## Ti3B8O6N8 (P-1)
r2SCAN results
density: 2.94 g/cm³
energy above competing phases: 70 meV/atom
cohesive energy: 6.75 eV/atom

## molybdenum dioxide (MoO₂) (#141)
r2SCAN+U results
density: 5.47 g/cm³
energy above competing phases: 146 meV/atom
states at Fermi level: 0.17 per eV per atom
expt.: MoO2 (rutile-type): density 6.47 g/cm³

## WScO₄ (#65)
r2SCAN+U results
density: 6.93 g/cm³
energy above competing phases: -14 meV/atom

## RbTiTe2 (R-3m)
r2SCAN+rVV10 results
density: 5.17 g/cm³
energy above competing phases: 41 meV/atom
cohesive energy: 3.71 eV/atom
states at Fermi level: 0.39 per eV per atom

## CsScO2 (P63/mmc)
r2SCAN results
density: 5.40 g/cm³
energy above competing phases: 120 meV/atom
cohesive energy: 5.40 eV/atom

## Ru₂ScB₂ (#70)
r2SCAN results
density: 6.66 g/cm³
energy above competing phases: 177 meV/atom
cohesive energy: 6.32 eV/atom
states at Fermi level: 0.23 per eV per atom

## GaTaAs (#129)
PBEsol results
density: 10.89 g/cm³
energy above competing phases: 45 meV/atom
states at Fermi level: 0.38 per eV per atom

## half-Heusler FeTaSb
r2SCAN results
density: 11.51 g/cm³
energy above competing phases: -55 meV/atom
cohesive energy: 5.24 eV/atom